Computed values

4H-SiC(0001), with one H on each top Si atom, etch step (*C)3Si• + XeF2(g) → (*C)3SiF + XeF(g) (the dangling bond taking F from XeF2), 0.98 nm² cell
functional: HSE06-D3(BJ)//r2SCAN+rVV10 with a CCSD(T) cluster correction
remark: this method missed its lab check on barriers; no saddle was found; on the hexagonally stacked one of this polytype's two terraces; semilocal DFT tends to lower or remove radicals' barriers
overall barrier (largest rise from any state to a later one, desorption included): 0.16 eV

amorphous Ta2O5 with a surface OH density of 4.7 nm⁻², etch step *Ta + *OH + HCl(g) + H2O(g) → *Ta-Cl + H2O(g) + H2O(g) (HCl turning OH into H2O, with H2O as the proton's relay), initial-state d(Ta–O) = 1.90, 1.90, 1.90, 2.04, 2.09, 2.10 Å, 1.27 nm² surface cell
functional: RPBE//r2SCAN+rVV10
remark: not checked against measurements; a better way to the gas may need less; a higher saddle may lie on the way; one patch of a glass that a learned potential made; the saddle covers only a later part of the step; the surface is metastable, as it has a lower form
overall barrier (largest rise from any state to a later one, desorption included): 1.21 eV

Si(100)-(2×1) with a monolayer of hydrogen (one H on every dimerized Si), reaction Si-H* + AlH3(NMe3) → Si-AlH2(NMe3)* + H2 (ligand exchange on a hydrogen-ended surface), 1.18 nm² surface cell
functional: HSE06-D3(BJ)//r2SCAN+rVV10
remark: not checked against measurements; includes a rearrangement after desorption
overall barrier (largest rise from any state to a later one, desorption included): 1.19 eV

HfF4 (amorphous), ligand transfer F* + Al(C2H5)3 → C2H5* + AlF(C2H5)2, which hands C2H5 to a top Hf atom (originally bonded to 6 F), surface unit cell of 1.39 nm²
functional: ωB97M-V//r2SCAN+rVV10
remark: r2SCAN+rVV10 missed its lab check on barriers; a higher saddle may lie on the way; a lower path may exist; a more strongly bound state lies off this path; one site of one small amorphous model
overall barrier (largest rise from any state to a later one, desorption included): 1.99 eV

hydroxyl-covered β-Ga2O3(010) surface bearing 5.8 terminal and 5.8 bridging OH groups nm⁻², reaction O-H* + ZrCp(NMe2)3 → O-Zr(C5H5)(NMe2)2* + HNMe2 (first ligand exchange), surface cell area 1.37 nm²
functional: rev-vdW-DF2//r2SCAN+rVV10
remark: r2SCAN+rVV10 missed its lab check on barriers; a barrierless path may exist; a lower path may exist; the path ends above the lowest product, and the step's own rise may be far lower
overall barrier (largest rise from any state to a later one, desorption included): 0.26 eV

inward O diffusion at the C54 TiSi2(131) surface with Si/Ti termination, axes a < b < c, the most weakly bound atom of an adsorbed layer of 5.4 O atoms/nm² (4 per cell), with the others left on the surface, from its most stable site on the surface to that up to 2.15 Å deep
functional: BEEF-vdW on rescaled rev-vdW-DF2 geometries
remark: not checked against measurements; a lower route may have been missed; the saddle leads to a state with another adatom moved
overall barrier (without zero-point energy): 1.89 eV

inward diffusion of O on N-terminated ε-TaN (10-11), O areal density 1.2 nm⁻², initial state: most stable surface site, final state: most stable subsurface site no deeper than 2.15 Å
functional: r2SCAN+rVV10 on rescaled rev-vdW-DF2 geometries
remark: not checked against measurements
overall barrier (without zero-point energy): 2.67 eV

diffusion of N toward the bulk at the Si/Ti-terminated TiSi(210) surface, axes b < c < a, the most weakly bound atom of an adsorbed layer of 5.1 N atoms/nm² (5 per cell), with the others left on the surface, from its most stable site up to 2.15 Å deep to that 2.15 to 4.3 Å deep
functional: RPBE on rescaled rev-vdW-DF2 geometries
remark: not checked against measurements
overall barrier (without zero-point energy): 1.62 eV